| compound | symmetry | method | result |
|---|---|---|---|
| Mg6AgIn2 | C2/m | r²SCAN | volume 21.4 Å³ per atom |
| Ba2NpZrO6 | C2/m | r²SCAN | magnetic moment 0.00 μB per atom |
| Hg<sub>3</sub>CaCs<sub>4</sub>F<sub>12</sub> | Im-3m | r²SCAN | nearest neighbours (Ca–F) 2.25 Å; nearest neighbours (Hg–F) 2.28 Å; nearest neighbours (Cs–F) 3.23 Å |
| Mg<sub>2</sub>BaRb<sub>3</sub>F<sub>9</sub> | P-3m1 | r²SCAN | formation energy -3.53 eV per atom |
| ZrAtBr<sub>2</sub> | Ama2 | HSE06 | calculated band gap 0.65 eV |
| PdGeS3 | Cmc21 | r2SCAN+rVV10 | electron effective mass 1.50 electron masses |
| Sc2ZrPd4Si4 | Immm | r²SCAN | bulk modulus 156 GPa |
| InPd<sub>2</sub>La<sub>6</sub> | Immm | r²SCAN | nearest neighbours (La–Pd) 2.86 Å; nearest neighbours (Pd–In) 3.23 Å; nearest neighbours (La–In) 3.31 Å |
| BaCuCO<sub>3</sub>F<sub>2</sub> | P6<sub>3</sub>/m | r²SCAN | energy above hull 8 meV/atom; cohesive energy 5.29 eV/atom; density 5.01 g/cm³ |
| BaMg2Sb2 | I4/mmm | r2SCAN+rVV10 shifted to the HSE06 gap | calculated onset above band gap 0.68 eV; onset of direct absorption at 10 per μm 2.23 eV; direct absorption at 589 nm 5.0 per μm; efficiency of an ideal solar cell 0.5 μm thick by direct absorption 15.0 % |
| Ag5F8 | C2/m | r²SCAN | mean Bader basin volume (Ag) 17.4 Å³; mean Bader basin volume (F) 14.1 Å³ |
| Au<sub>3</sub>Sr<sub>2</sub> | Immm | r²SCAN | elastic constant (C11) 81.6 GPa; elastic constant (C12) 48.4 GPa; elastic constant (C13) 41.2 GPa; elastic constant (C22) 70.3 GPa; elastic constant (C23) 41.6 GPa; elastic constant (C33) 85.2 GPa |
| Sc<sub>3</sub>AsOS | P2<sub>1</sub>/m | r²SCAN | resistivity times mean free path along worst axis 91.6 ×10⁻¹⁶ Ω m² |
| PdAg<sub>2</sub>Cl<sub>4</sub> | Cmce | r2SCAN shifted to the HSE06 gap | refractive index at long wavelengths 2.12; electronic permittivity 4.48; refractive index at 589 nm 2.27; birefringence at long wavelengths 0.021; birefringence at 589 nm 0.055; onset of direct absorption at 1 per μm 2.56 eV |
| Gd2CoSiI2 | P3m1 | r2SCAN+rVV10 | states at Fermi level with spin-orbit coupling 0.31 per eV per atom |
| Al<sub>5</sub>Sr | P6/mmm | r²SCAN | wavelength (dip in reflectance) 620 nm; reflectance (dip in reflectance) 66 % |
| Cu6SnGe | P-6m2 | r²SCAN | unscreened plasma energy of free electrons 6.96 eV; least unscreened plasma energy over polarisations 6.81 eV; lowest plasmon 15.02 eV; plasmonic quality −ε1/ε2 at 633 nm 0.40; sunlight absorbed by an opaque piece 29 %; daylight through a 10 nm film 23 % |
| FeMg<sub>2</sub>O<sub>4</sub> | Fd-3m | r2SCAN+U | absorption of a small sphere in water (400 to 700 nm) 3.1 μm²/μm³; absorption of a small sphere in water (700 to 1350 nm) 39 μm²/μm³ |
| Zn<sub>3</sub>Sc<sub>2</sub> | Cmcm | r²SCAN | elastic constant (C11) 110 GPa; elastic constant (C12) 49.0 GPa; elastic constant (C13) 50.6 GPa; elastic constant (C22) 169 GPa; elastic constant (C23) 53.2 GPa; elastic constant (C33) 171 GPa |
| ThCeSr<sub>2</sub>P<sub>4</sub> | P2/m | r2SCAN+rVV10 | distance to the next valence band 0.00 eV |
| ZnCo<sub>2</sub>Fe | P4/mmm | r²SCAN | interband ε2 (3 eV) 15; interband ε2 (5 eV) 6.3 |
| Ba<sub>2</sub>OF<sub>2</sub> | Ibam | r²SCAN | gap slope with pressure 185 meV/GPa; calculated gap slope with log volume -5.53 eV; calculated least direct gap slope with log volume -5.47 eV; hydrostatic bulk modulus 29.9 GPa |
| Al<sub>2</sub>Au<sub>3</sub>Ti<sub>4</sub> | C2/m | r²SCAN | electrons per atom (filled shells, Ti 3d) 2.9; band centre from the Fermi level (filled shells, Ti 3d) -1.50 eV; electrons per atom (filled shells, Au 5d) 9.5; band centre from the Fermi level (filled shells, Au 5d) -5.63 eV; electrons per atom (filled shells, Al 3p) 2.7; band centre from the Fermi level (filled shells, Al 3p) -3.42 eV |
| SnZnNi<sub>6</sub> | P-6m2 | r²SCAN | states at Fermi level with spin-orbit coupling 0.69 per eV per atom |